Computed values

At the vdW-DF3-opt2 level, Cs2AgCl4 (space group I4/mmm) shows a formation energy of -1.54 eV per atom.

According to DFT-PBEsol, AlZnTi2 (space group P4/mmm) has a formation energy of -0.31 eV per atom.

According to DFT-r2SCAN, SnPtHf (space group F-43m) has a formation energy of -1.08 eV per atom.

According to DFT-r2SCAN, Cd2CsAs2 (space group I4/mmm) has a formation energy of -0.37 eV per atom.

According to DFT-r2SCAN, Co2MgP2 (space group I4/mmm) has a formation energy of -0.58 eV per atom.

According to DFT-r2SCAN, CdPd2LuSb2 (space group R3m) has a formation energy of -0.73 eV per atom.

According to DFT-r2SCAN, Sc2Mo2C3 (space group C2/m) has a formation energy of -0.53 eV per atom.

According to r2SCAN+rVV10, Au3TlS2 (space group P-3m1) has a formation energy of -0.13 eV per atom.

As measured, BeK2Cl4 (phase not stated) has a formation enthalpy of -1406.7 kJ/mol (298 K). According to r2SCAN+rVV10, BeK2Cl4 (space group I-42m) has a formation energy of -2.04 eV per atom.

According to r2SCAN+rVV10, ZrNaSe2 (space group R-3m) has a formation energy of -1.54 eV per atom.

In the lab, ScPO4·2H2O (P21/c) shows a formation enthalpy of -2421 kJ/mol for ScPO4(H2O)2 (298 K). According to DFT-r2SCAN, ScPO4·2H2O (space group P21/c) has a formation energy of -2.10 eV per atom.

At the r2SCAN+rVV10 level, Au2NaP (space group I41/amd) shows a formation energy of -0.33 eV per atom.